Experimentally, CsNO2 (cubic, Pm-3m) has a density of 3.5 g/cm³.
Q: What does r2SCAN+rVV10 give for CsNO2 (space group Amm2)?
A: The calculated density is 3.79 g/cm3, the energy above the lowest-energy combination of other phases is 13 meV per atom and the E_coh per atom is 3.86 eV per atom.

Task: estimate the r2SCAN meta-GGA result for RbReN2S (space group Pbcm).
Answer: calculated density 4.29 g/cm3 and E_coh per atom 4.63 eV per atom

Task: estimate the r2SCAN+rVV10 result for AsTeI (space group P3m1, #156).
Answer: calculated density 5.72 g/cm3, energy above the lowest-energy combination of other phases -31 meV per atom and E_coh per atom 2.46 eV per atom

Q: What does r2SCAN+rVV10 give for ZnCdK2P2 (space group Ibam, #72)?
A: The calculated density is 3.73 g/cm3, the energy above the lowest-energy combination of other phases is 33 meV per atom and the E_coh per atom is 2.49 eV per atom.

Task: estimate the r2SCAN meta-GGA result for GaRbFrF5 (space group Pmmm, #47).
Answer: calculated density 4.76 g/cm3

Q: What does r2SCAN meta-GGA give for W3ReB2 (space group Fmm2) (no spin)?
A: The calculated density is 17.43 g/cm3, the E_coh per atom is 7.57 eV per atom and the DOS(EF) is 0.527 per eV per atom.

Q: What does r2SCAN+U give for Rb3K3Fe2F12 (space group Ia-3d)?
A: The calculated density is 3.09 g/cm3 and the energy above the lowest-energy combination of other phases is 75 meV per atom.

Q: What does r2SCAN meta-GGA give for Ni9WZr2 (space group P-4m2, #115)?
A: The calculated density is 9.85 g/cm3, the energy above the lowest-energy combination of other phases is 97 meV per atom, the E_coh per atom is 5.32 eV per atom and the DOS(EF) is 0.67 per eV per atom.